DFT results

rVV10 run on Zr3Te2 (space group I4/mmm, #139) finished: elastic stiffness constant C33 = 49.53 GPa, elastic stiffness constant C44 = 20.16 GPa, Poisson's ratio (Voigt–Reuss–Hill average) = 0.232
DFT-r2SCAN run on SrPtCu (space group P-6m2, #187) finished: in-plane ρλ product = 13.11 10⁻¹⁶ Ω m², ρ_0λ along c = 39.76 10⁻¹⁶ Ω m²
DFT-r2SCAN run on Ru2NiAl3 (space group Cmmm, #65) finished: volume per atom = 12.8 Å^3/atom
DFT-r2SCAN run on CrMoNi8 (space group P4/m, #83) finished: DOS within ~0.2 eV of E_F = 1.110 states/eV per atom
BEEF-vdW run on Sc4Al3N7 (space group R3m, #160) finished: electron effective mass m* = 0.39 m_e
non-SCC DFTB (tight binding) run on orthorhombic tridymite (silicon dioxide) (space group C2221, #20), +1.6% uniaxial strain along [100], other dimensions held finished: elastic strain energy = 0.669 meV/atom, applied uniaxial stress (σ > 0 for tension) = 0.993 GPa
DFT-r2SCAN run on ordered HgSe0.5S0.5 (space group P-4m2, #115) finished: volume per atom = 27.9 Å^3/atom
DFT-HSE06 run on Mg2SnGeN4 (space group Pmn21, #31) finished: calculated lowest direct band-gap energy E_dir = 2.748 eV
DFT-HSE06 run on SrTbZn2Ga2 (space group P-3m1) finished: calculated energy band gap = 0.00 eV
DFT-r2SCAN run on CdSnSe (space group P3m1, #156) finished: lowest q = 0 optical phonon frequency ν_opt (minus sign if imaginary) = 60.08 cm-1
DFT-PBEsol run on HgZn3Se3Te (space group P3m1) (remark: without LO-TO splitting) finished: ω_max(Γ) = 221 cm-1
DFT-PBEsol run on TaNiSi (space group F-43m, #216), +2% biaxial strain in the (001) plane, other dimensions held finished: in-plane ρλ product = 9.439 10⁻¹⁶ Ω m², ρ_0λ along c = 9.360 10⁻¹⁶ Ω m², elastic strain energy = 15.78 meV/atom, avg. in-plane stress (+ = tension) = 8.175 GPa
M06-SX run on IrPtNiAl3 (space group P4mm, #99) finished: calculated energy band gap = 0.00 eV
DFT-r2SCAN run on LuCoIrGe2 (space group I-4m2, #119), -0.75% biaxial strain in the (001) plane finished: volume per atom = 16.1 Å^3/atom
DFT-r2SCAN run on Rb2SrCd2S4 (space group C2/m, #12), +2% biaxial strain in the (001) plane finished: volume per atom = 29.8 Å^3/atom
PBEsol+DMFT run on LaRuGeSi2 (space group Fmm2, #42) finished: largest lasting magnetic moment of any d shell in the paramagnetic regime = 0.056 μB, largest instantaneous d-shell magnetic moment = 1.410 μB, m*/m_band = 1.045